Calculated properties

tetragonal PdNi3Si8 (palladium nickel silicide) [P4/mmm, No. 123]; MACE-MPA-0 (machine-learned potential); softest optical mode frequency at q = 0 (negative if unstable): 27.17 cm-1
monoclinic Pd2PSb2Cl [P2_1, No. 4]; PET-OMat-S (machine-learned potential); softest optical mode frequency at q = 0 (negative if unstable): 38.62 cm-1
tetragonal Cd2Co3Ni3C2 (cadmium cobalt nickel carbide) [P-4m2, No. 115]; PET-OMat-S (machine-learned potential); softest optical mode frequency at q = 0 (negative if unstable): 91.24 cm-1
trigonal CdZn3Se4 (cadmium zinc selenide) [P3m1, No. 156]; GGA-PBE; softest optical mode frequency at q = 0 (negative if unstable): 33.80 cm-1
trigonal W2SeTe3 [P3m1, No. 156]; optB88-vdW; softest optical mode frequency at q = 0 (negative if unstable): 18.80 cm-1
tetragonal MgZnO2 (magnesium zinc oxide) [P-4m2, No. 115], +5.4% [100]/[001] shear strain; LDA; softest optical mode frequency at q = 0 (negative if unstable): 186.0 cm-1; average electronic part of the relative permittivity: 3.725; isotropically averaged refractive index n(λ → ∞): 1.930
CdCu3S3Se [Amm2]; GGA-PBE; softest optical mode frequency at q = 0 (negative if unstable): 40.28 cm-1
rhombohedral Ta2NbN3 (tantalum niobium nitride) [R32, No. 155], biaxial ε_∥ = +0.8%, (10-10) plane; r²SCAN; softest optical mode frequency at q = 0 (negative if unstable): 215.0 cm-1
monoclinic Ga3AlN2P2 [Cm, No. 8]; PET-MAD-S 1.6 (machine-learned potential); softest optical mode frequency at q = 0 (negative if unstable): 101.1 cm-1
hexagonal MgZn2Te3 (magnesium zinc telluride) [P6_3mc, No. 186]; GGA-PBEsol; softest optical mode frequency at q = 0 (negative if unstable): 19.65 cm-1
ZrS2 [P42/nmc]; GGA-PBE; softest optical mode frequency at q = 0 (negative if unstable): -63.78 cm-1
tetragonal rutile tin(IV) oxide, biaxial ε_∥ = +1.5%, (001) plane; GGA-PBE; softest optical mode frequency at q = 0 (negative if unstable): 111.6 cm-1